Simulation summary

Ag2PdF8 (space group P21/c, no. 14) was studied in DFT-HSE06, where its calculated bandgap energy equals 2.28 eV.

Within DFT-HSE06, C12H10N2O5 (space group P-1, no. 2) is found to have a calculated bandgap energy of 3.29 eV.